PBEsol run on Ti4HgPbC2 (P-6m2), neutral C vacancy, 32-atom cell finished: density of states N(E) averaged over approximately EF ± 0.4 eV = 0.565 states/eV per atom
PBEsol run on NiSnBr6 (R3) (remark: doubtful: it includes the strain energy of another functional's geometry) finished: formation energy = -0.74 eV per atom
PBEsol run on hcp Y (P63/mmc), (10-10) surface, 9.3 Å film finished: density of states N(E) averaged over approximately EF ± 0.2 eV = 1.976 states/eV per atom
PBE run on Al₂GaInP₄ (No. 6), mercury substitutional on indium (HgIn), 1 out of 4 finished: theoretical maximum gap around the Fermi energy = 1.055 eV, theoretical ε(lowest unoccupied) − ε(highest occupied) = 0.000 eV
r2SCAN run on NbTaN₂ (No. 44), carbon substitutional on nitrogen (CN) (next to 4 Nb and 2 Ta), 1 out of 16 (remark: doubtful) finished: density of states N(E) averaged over approximately EF ± 0.4 eV = 0.149 states/eV per atom
MACE-MPA-0 (machine-learned potential) run on CoIrSi2 (Pmn21) (remark: doubtful: it relaxed to a cell whose proportions differ from the given one's by over 8%) finished: volume per atom = 13.2 Å^3/atom
PBEsol run on GeSi₁₅ (No. 38), indium substitutional on silicon (InSi) (site 4 of 8), 1 out of 30 finished: cell length a = 7.727 Å, lattice parameter b = 7.735 Å, c-axis length = 11.01 Å, average distance from the impurity site to the 4 nearest atoms = 2.526 Å, lattice volume change on a per-atom basis = 1.724 %
PBE run on ZnCuS₄ (No. 14), (001) surface, 11.9 Å thick finished: mean NN distance = 2.185 Å, height difference between the highest and lowest nuclei in the film = 10.26 Å, separation of the closest pair of atoms = 2.049 Å
LDA run on GaInSSe, atomically thin sheet (remark: doubtful) finished: E_vac − E_CBM = 4.11 eV
PBE run on cubic aluminum phosphide, (110) surface, 11.6 Å thick (remark: doubtful: it includes the strain energy of another functional's geometry) finished: E_surf = 0.90 J m-2
r2SCAN run on RuMoSr₂Ba₂O₈ (No. 38) finished: formation energy = -2.57 eV per atom
PBE run on Ga₂In₃P₃As₂ (No. 8), (010) surface, 4.1 Å thick finished: E_surf = 0.42 J m-2
PBE run on NbYC₂ (No. 166) finished: density of states N(E) averaged over approximately EF ± 0.4 eV = 0.195 states/eV per atom
PBE run on Al₂PAs (No. 160), (112̄0) surface, 6.0 Å thick finished: E_surf = 0.84 J m-2
PBE run on Hf₃C₂N (No. 71), (001) surface, 9.7 Å thick finished: work function φ = 3.45 eV
PBE run on Si₅C₄Ge (No. 82), indium substitutional on silicon (InSi) (4-fold site), 1 out of 20 finished: cell length a = 7.331 Å, c-axis length = 4.661 Å, average distance from the impurity site to the 4 nearest atoms = 2.228 Å, lattice volume change on a per-atom basis = 2.410 %
PBE run on ZrPtSi2 (Pmn21), neutral Si vacancy (next to 4 Pt, 3 Si and 3 Zr), 32-atom cell, from the pure elements (remark: doubtful: it includes the strain energy of another functional's geometry) finished: defect formation enthalpy ΔHf = 0.00 eV
r2SCAN run on Al₃InN₂As₂ (No. 6) finished: density of states N(E) averaged over approximately EF ± 0.4 eV = 0.101 states/eV per atom
PBEsol run on AlBN2 (R3m), (11-20) surface, 7.1 Å film finished: IP = 4.85 eV
LDA run on Ti₄O₅ (No. 87), (100) surface, 10.0 Å thick finished: density of states N(E) averaged over approximately EF ± 0.2 eV = 0.380 states/eV per atom
PBEsol run on CeAs (Fm-3m), neutral Ce vacancy, 32-atom cell finished: density of states N(E) averaged over approximately EF ± 0.4 eV = 4.035 states/eV per atom, spin polarization around the Fermi energy = 48.21 %, largest atomic spin magnetic moment = 0.486 μB
PBEsol run on YCdO₂Br (No. 11) finished: Voigt–Reuss–Hill shear modulus = 17.48 GPa, VRH Young's modulus = 47.18 GPa, largest normal-mode wavenumber at the simulation cell's Brillouin-zone center = 559.7 cm-1, VRH Poisson's ratio = 0.350, aggregate compressional wave velocity VP = 3.896 km/s, aggregate shear-wave velocity VS = 1.872 km/s
PBEsol run on Tl2ClBr (R-3m) finished: theoretical minimum direct band gap = 1.862 eV
PBE+D3(BJ) run on BiSbSTe₂ (No. 160), atomically thin sheet, number of layers: 1 (remark: doubtful) finished: IP = 6.03 eV